{"formula": "Mo6W3V2Nb", "sg": "Cmmm", "xc": "DFT-PBEsol", "DOS within ~0.4 eV of EF [states/eV per atom]": 0.553, "VRH shear modulus G [GPa]": 117.8, "E_Hill [GPa]": 308.2, "Hill-averaged Poisson ratio": 0.308, "isotropic aggregate VP [km/s]": 5.938, "aggregate shear-wave velocity VS [km/s]": 3.129}
{"formula": "LaPdZn2Si", "sg": "Imm2", "xc": "HISS", "calculated band-gap energy [eV]": 0.00}
{"formula": "IrLa2Ca2", "sg": "P2/m", "case": "point defect Pt_Ir, 1 of 6 replaced", "xc": "DFT-r2SCAN", "substitution energy E_sub [eV]": -0.59}
{"formula": "NiPt4RuGe4", "sg": "Amm2", "xc": "DFT-HSE06", "DOS within ~0.4 eV of EF [states/eV per atom]": 0.364}
{"formula": "GaAgTe2", "sg": "P-4m2", "case": "point defect Pb_Ag, 1 of 8 replaced", "xc": "BEEF-vdW", "substitution energy E_sub [eV]": 0.52}
{"formula": "RuMg3(100) surface", "sg": "I4/mmm", "case": "slab thickness = 10.2 Å", "xc": "DFT-r2SCAN", "remark": "doubtful: the cell's symmetry or starting geometry may have kept it from a lower structure", "DOS within ~0.2 eV of EF [states/eV per atom]": 0.702}
{"formula": "AuSbTe(110) surface", "sg": "C2/c", "case": "slab thickness = 12.6 Å", "xc": "DFT-HSE06", "calculated band-gap energy [eV]": 0.72}
{"formula": "Nb2Cu3O8", "sg": "P-1", "case": "point defect Sc_Cu (site 2 of 2), doped with 8.33% scandium", "xc": "DFT-r2SCAN", "remark": "not the ground state", "lattice parameter a [Å]": 5.205, "lattice constant b [Å]": 5.490, "lattice constant c [Å]": 6.025, "average bond length at the dopant site (4 nearest neighbors) [Å]": 2.048, "volume change per atom [%]": 0.457}
{"formula": "Ni6TiGe", "sg": "P4/mmm", "xc": "DFT-HSE06", "DOS within ~0.4 eV of EF [states/eV per atom]": 0.263}
{"formula": "ZnSc2Mg", "sg": "P4/mmm", "case": "point defect Sc_Zn×, calculated in a cell of 32 atoms", "xc": "DFT-HSE06", "DOS within ~0.4 eV of EF [states/eV per atom]": 0.719}
{"formula": "CaAl2Te4", "sg": "P4/nbm", "case": "(100) surface, 12.0 Å film", "xc": "DFT-HSE06", "calculated band-gap energy [eV]": 2.43}
{"formula": "BiMnSe2Br", "case": "thin film exposing the (001) face, film thickness ~13 Å", "xc": "DFT-PBEsol", "remark": "not the ground state", "vacuum work function [eV]": 3.95}
{"formula": "FeMnTi2", "sg": "Fm-3m", "case": "point defect Fe_Mn×, pure-element reservoirs, 32-atom supercell", "xc": "DFT-r2SCAN", "ΔEf [eV]": -0.27}
{"formula": "TaCaN2", "sg": "R-3m", "xc": "DFT-PBEsol", "lowest q = 0 optical phonon frequency ν_opt (minus sign if imaginary) [1/cm]": 166.0}
{"formula": "CdBr2", "sg": "R-3m", "xc": "r2SCAN+rVV10", "remark": "doubtful", "direction-averaged hole mass mh (harmonic mean) [m_0]": 1.219}
{"formula": "NbSe2IBr", "sg": "P-1", "case": "point defect Cl_I, 1 of 6 replaced", "xc": "HSE06+D3(BJ)", "substitution energy E_sub [eV]": -0.41}
{"formula": "Th3P4-type Pa3As4", "case": "point defect As_i×, 28-atom cell, As-rich growth conditions", "xc": "TM", "remark": "doubtful: it includes the strain energy of another functional's geometry", "ΔEf [eV]": 1.61}
{"formula": "NiIr2La2", "sg": "C2/m", "case": "point defect Co_Ir, 1 of 12 replaced", "xc": "DFT-r2SCAN", "substitution energy E_sub [eV]": 1.63}
{"formula": "gamma-InSe", "case": "freestanding sheet, thickness of 3 layers", "xc": "GW (G0W0@r2SCAN)", "calculated Eg^dir [eV]": 1.931, "observed": "bulk InSe (rhombohedral, R3m): smallest direct gap 1.35 eV"}
{"formula": "Cu5Ni4", "sg": "I4/mmm", "xc": "r2SCAN+rVV10", "remark": "doubtful: it includes the strain energy of another functional's geometry", "heat of formation [eV/atom]": 0.05}
{"formula": "AlCuCo", "sg": "P21/m", "xc": "TM", "DOS within ~0.2 eV of EF [states/eV per atom]": 0.611, "spin polarization P close to the Fermi level [%]": -50.59, "largest single-site spin moment (m_max) [Bohr magnetons]": 1.557}
{"formula": "VTiO3", "sg": "R-3", "case": "point defect Co_Ti, 1 of 8 replaced", "xc": "DFT-r2SCAN", "lattice parameter a [Å]": 5.022, "lattice constant c [Å]": 14.01, "average bond length at the dopant site (6 nearest neighbors) [Å]": 2.095, "volume change per atom [%]": -0.915}
{"formula": "VMoS3Se", "sg": "Pmm2", "case": "point defect S_Se×, pure-element reservoirs, 24-atom supercell", "xc": "rVV10", "ΔEf [eV]": -0.59}
{"formula": "AlCuPtY3Mg3", "sg": "P3", "case": "point defect Pt_Mg×, pure-element reservoirs, 27-atom supercell", "xc": "DFT-HSE06", "remark": "doubtful: it includes the strain energy of another functional's geometry", "ΔEf [eV]": -1.43}